Simulation summary

At the CCSD(T) with measured sublimation enthalpies and rev-vdW-DF2's formation energy of the solid level, the reaction Ni(CH2CHCH2)2(g) + 3 Al(CH3)3(g) → NiAl(s) + 2 Al(CH2CHCH2)(CH3)2(g) + 5 CH3(g) shows an enthalpy of reaction at 298 K of 6.67 eV. According to HSE06, non-centrosymmetric orthorhombic HfO2 (Pca2_1) with a cation-site La fraction of 12.5%, a compensating O-site vacancy fraction of 3.12% and the dopants filling neighbouring cation sheets one at a time perpendicular to the a direction (0 GPa, relaxed Hf28La4O62 supercell, single domain, 1-axis on the long axis, 3-axis on the polarization vector as defined from cubic fluorite) (remark: not checked against measurements) has a piezoelectric coefficient e33 of -0.68 C m⁻², a piezoelectric coefficient e31 of -0.90 C m⁻², a piezoelectric coefficient e32 of -0.75 C m⁻², a piezoelectric coefficient e15 of -0.03 C m⁻² and a piezoelectric coefficient e24 of 0.69 C m⁻². According to G0W0@ωB97X-D3(BJ)//ωB97X-D3(BJ), gaseous LuBr3 (name: lutetium tribromide) (remark: not checked against measurements) has an ionisation energy of occupied level 7, counted from the highest, degenerate levels grouped of 23.6 eV and an ionisation energy of occupied level 8, counted from the highest, degenerate levels grouped of 37.6 eV. According to HSE06, selenium replacing oxygen in monoclinic zirconium oxide (P21/c) (charge -1, spin 1/2, on the O site with 3 Zr at a mean 2.09 Å, about C1 symmetry, nucleus: O with 4 Zr at 2.14 to 2.22 Å, 2.16 Å from the atom with the most spin) has a ¹⁷O HFC principal value Aii (lowest in magnitude) of -3.62 MHz, an oxygen-17 hyperfine interaction tensor eigenvalue with the middle absolute value of 3.74 MHz, a ¹⁷O principal hyperfine coupling constant (largest in magnitude) of 5.45 MHz and an A_iso^core(¹⁷O) of 0.43 MHz. At the rev-vdW-DF2 level, the band of the rock of CH3 bonded to Si (mixed with the antisymmetric Si-C stretch of CH3 bonded to Si; the 3rd highest in wavenumber of 3 such; 2 modes per cell) at the reacting site after the step O-H* + SiMe3(NMe2) → O-SiMe3* + HNMe2 on hydroxylated α-Al2O3(1-102), with 4.1 terminal OH and 4.1 bridging OH per nm² (1.2 nm² cell) (remark: not checked against measurements; the product may have lower forms) shows an infrared intensity per cell for polarization perpendicular to the surface of 0.2 km/mol. At the PBEsol ΔSCF on r2SCAN geometries level, Sc on Hf's site next to interstitial H in HfZrO4 (Pc) (polar orthorhombic phase, Hf and Zr in alternate (001) planes, charge -2, atom: Sc with 7 O at 2.13 to 2.41 Å, part of the defect) (remark: such values missed their lab check, which had only other elements) shows a Sc 2p binding energy minus that of scandium substituting for hafnium in charge state -1 of 0.03 eV. According to HSE06, B on Si's site next to vanadium (V, which isn't a vacancy) on Si's site in 4H-SiC (P63mc) (4H polytype, charge -1, spin 1/2, on the hexagonal site of Si and the quasi-cubic site of Si, about C1 symmetry, nucleus: Si with 4 C at 1.88 to 1.90 Å, 3.01 Å from the atom with the most spin) (remark: the isotropic part lacks core polarization) has a weakest principal silicon-29 hyperfine coupling of -20.6 MHz, a ²⁹Si hyperfine parameter A2 (principal values ordered by magnitude) of -21.1 MHz and a ²⁹Si A-tensor eigenvalue of greatest magnitude of -24.3 MHz. At the LDA level, Mg-Si co-doped wurtzite AlN with 8.33% Mg and 8.33% Si on the cation sites (+1% biaxially strained (0001) film, disorder represented by a single Al40Mg4Si4N48 SQS, concerted polarization flip through the flat-layered hexagonal structure) (remark: not checked against measurements) shows an energy barrier for polarization reversal of 312.2 meV per formula unit, a ΔE between final and initial polarization states, E_final − E_initial, with dopants kept on their original sites of 2.0 meV per formula unit and a half of the polarisation reversal 2P_s along the c-axis of 131.1 μC/cm². At the r2SCAN ΔSCF on r2SCAN+rVV10 geometries level, a C atom (bonded to 3 H and N; C-N 1.45 Å; one of 7 alike) of intact adsorbed Hf(NMe2)4 on HfO2(-111) (monoclinic, clean surface) (at a coverage of 0.76/nm²) (remark: not checked against measurements) shows a carbon 1s core-electron binding-energy shift relative to C bonded to 3 H and N in gaseous Hf(NMe2)4, averaged over 8 such atoms of -0.45 eV, a ΔEIS(C 1s) relative to C bonded to 3 H and N in gaseous Hf(NMe2)4, averaged over 8 such atoms of 0.47 eV and a final-state part of the C 1s binding-energy shift vs. the mean of 8 C atoms bonded to 3 H and N in gas-phase Hf(NMe2)4 of -0.92 eV. According to RPBE//rev-vdW-DF2, the Langmuir–Hinshelwood reaction between Si3H8* and F* giving SiH3SiH2SiH2* and HF* on Si-terminated HfSi(210) (axis convention b < c < a) (remark: an adsorbate has partly split; the barrier may be too low, as DFT didn't follow the whole path) has a reaction barrier referenced to the separately adsorbed reactants of 1.79 eV. At the PBEsol ΔSCF on r2SCAN+rVV10 geometries level, an F atom (bonded to N; one of 3 alike) of intact adsorbed NF3 on clean (0001) surface of β-Si3N4 (at a coverage of 0.67/nm²) (remark: its lab check passed, but had no case like this; the surface is metastable, as it has a lower form; at best metastable, as a reacted form is lower; less sure, as electrons probably drifted into a level that the hole pulls down) shows a BE(F 1s) relative to E_vac of the surface prior to adsorption (single-line experimental calibration) of 693.83 eV. At the TASK on r2SCAN geometries level, tellurium-doped P6₃mc InN with 2.78% substitution on the nitrogen sublattice (8.9×10²⁰ dopant atoms/cm³) (periodic dopants in charge state q = 0, undoped lattice parameters from r2SCAN, w/o SOC) (remark: not checked against measurements) shows a relative band velocity at EF (doped/undoped, with the dopant-array band-folding correction) of 1, a fraction of spectral weight remaining in the unfolded band at the Fermi surface (FS) of 94 %, a relative Te weight in the band's Fermi-surface states of 1.3 % and a percentage contribution of the replaced atom to the undoped band at the Fermi level of 1.7 %.